{"compound": "Cr4AlS8", "space_group": "F-43m, #216", "method": "PET-OMat-S (machine-learned potential)", "polycrystalline longitudinal elastic wave velocity vl [km s⁻¹]": 6.126, "S-wave velocity of the polycrystalline material [km s⁻¹]": 3.675, "Debye temperature from elastic constants [K]": 478.5}